First-principles data

a Ga dangling bond (backed by three N) with added F near the interface of Si3N4 on the polar faces of GaN (0.6 Å into the GaN from interface 1, the Ga face, (0001), of GaN against Si3N4) was studied in HSE06 (remark: one site in one model; the site was built around H, so may be tight; a lower structure may be missing; the passivant also bonds to other atoms; not checked against measurements), where its passivation reaction energy (negative if exothermic) exchanging atoms with F2 molecules (Fermi level at mid-gap of GaN) equals -4.30 eV and its passivation reaction energy (negative if exothermic) from HF, releasing 1/2 H2 (Fermi level at mid-gap of GaN) equals -1.40 eV.
Within r²SCAN+rVV10 + transition-state theory with a kT/h prefactor, an O vacancy near the interface of HfO2/SiO2 on Si(110) (0.5 Å into the amorphous SiO2 from interface 1, the upper (110) face of Si against SiO2, total charge 0, reaction: Si-Si + HF → Si-F + H-Si) (remark: one path at one site in one model; not checked against measurements) is found to have a log10 of the zero-point-corrected reverse rate per second (at 125 °C) of -18.2 and a log10 of the zero-point-corrected reverse rate per second (at 400 °C) of -5.2.
The removal of one surface atom as CH4(g) on diamond(111), with one H on each top C atom, after adsorbing 4.6 H per nm² (0.88 nm² cell) was studied in HSE06//r²SCAN+rVV10 (remark: not checked against measurements; a rebuilt layer, which a real surface needn't reach; an upper bound), where its removal energy (at the easiest site found, with any ligands taken from the surface) equals 2.90 eV.
Within PBEsol, the band of the skeletal bend at N bonded to two C and two Ga (mixed with the skeletal bend at Ga bonded to four N; rock of CH3 bonded to N; the higher in wavenumber of 2 such; one mode per cell) at the reacting site after the step Hf(NMe2)4 → Hf(NMe2)3* + NMe2* on pristine GaN(10-10) (1.0 nm² cell) (remark: not checked against measurements; the product may have lower forms; rough, from few k-points) is found to have an infrared intensity (per cell, summed over both in-plane directions) of 7.3 km/mol.
the gas-phase insertion RhH(CO)4 + SiF2 → Rh(SiHF2)(CO)4 was studied in CCSD(T)//ωB97X-D3(BJ) (remark: the same calculation in ωB97M-V missed its lab check on transition metals' reaction enthalpies), where its reaction enthalpy at 298 K equals -187.1 kJ/mol.
Within r²SCAN+rVV10, a loss peak (mostly the O-H stretch of hydrogen-bonded OH bonded to Si; the lower in wavenumber of 2 such) in the infrared difference spectrum (after less before, reacting groups only, field normal to the surface, 20 cm-1 line width) of the step Zr-O-H* + HfCl4 → Zr-O-HfCl3* + HCl (earlier: ZrCl4 binds at O-H and loses Cl as HCl, then H2O replaces the grafted group's Cl with OH, releasing HCl (three times)) on α-cristobalite SiO2(101) with 4.9 single silanols per nm² (1.6 nm² cell) (remark: not checked against measurements; the product may have lower forms) is found to have an infrared intensity lost (per cell, as that of one line of the same height) of 95 km/mol.
Within HSE06 on r²SCAN geometries, an O atom (bonded to 3 Ga at 1.84 to 1.86 Å) in amorphous ternary oxide containing gallium and zinc in a mole ratio of 2 to 1 (defect-free, quenched sample 3) (remark: such values missed their lab check; a learned potential made the glass) is found to have a quadrupole coupling C_Q of ¹⁷O of 5.80 MHz.
Within r2SCAN, a Ga atom (bonded to 5 O; 3.80 Å from the defect) at an O vacancy with one H 4.0 Å away (charge +1; as H on metal; the missing O was bonded to 1 In and 2 Zn; the metals nearest to the vacant site are Zn at 1.8 Å, In at 2.2 Å, Zn at 2.3 Å, In at 2.8 Å and Ga at 3.1 Å) in melt-quenched amorphous InGaZnO$_{4}$ (quench rate 270 K/ps) (remark: such values missed their lab check; a learned potential made the glass; includes a lasting rearrangement of the glass) is found to have a quadrupole coupling C_Q of ⁷¹Ga of 13.7 MHz and a field-gradient asymmetry η of 0.74.
Within PBEsol on HSE06 geometries, the vacancy–Li complex (V$_{O}$–Li$_{Mg}$) in magnesium oxide (MgO) (charge 0, spin 1/2, about C4v symmetry, nucleus: Mg with 5 O at 2.04 to 2.12 Å, 3.12 Å from the atom with the most spin, mean of 4 alike) (remark: the isotropic part lacks core polarization) is found to have an isotropic ²⁵Mg hyperfine coupling a of -14.5 MHz and an axial ²⁵Mg hyperfine coupling b (A∥ = a + 2b) of -1.37 MHz.
The recoil ejection of H from the surface of dimerized Si(100) (2×1) precovered with one H per dimer atom and loaded with an additional 5.1 HF per nm² (kick along the outward normal to the H atom, which has 1 H-Si bond to the surface and is outermost, 1.18 nm² cell at 0 K, one trajectory after a recoil of 4.345 eV) was studied in r²SCAN molecular dynamics, where its rise of the H (at 1.93 fs) equals 0.54 Å, its rise of the H (at 4.25 fs) equals 1.06 Å, its rise of the H (at 7.39 fs) equals 1.55 Å, its rise of the H (at 12.28 fs) equals 2.07 Å and its rise of the H (at 18.38 fs) equals 2.54 Å.
Within rev-vdW-DF2, an ordered monolayer of the amine C8H19N (R-NH2 → RNH2*, R = octyl) on uncoated rutile-phase SnO$_{2}$(110) (3.11 molecules per nm², 2 per cell) (remark: this kind of calculation missed its lab check; sensitive to the slab's thickness; such changes were mostly too negative) is found to have a change in work function on coating (the step in the vacuum level, with no band bending) of -2.45 eV.
An In atom (bonded to 5 O; to 6 O without the defect; 3.86 Å from the defect) at an O vacancy holding one H (charge -1; as H on metal; the missing O was bonded to 4 In; nearest metals In at 2.1 Å, In at 2.1 Å, In at 2.5 Å, In at 2.6 Å and In at 2.8 Å) in In-Ga-Zn oxide (amorphous, 3:1:1 metal atomic ratio) was studied in r2SCAN (remark: such values missed their lab check, which had only other elements; a learned potential made the glass; it may ionize in a larger cell; metals trap two of the electrons, and in HSE06 such forms are almost never as stable as charge +1; the sign means little, as η is near 1), where its quadrupole coupling C_Q of ¹¹⁵In equals -191 MHz and its field-gradient asymmetry η equals 0.98.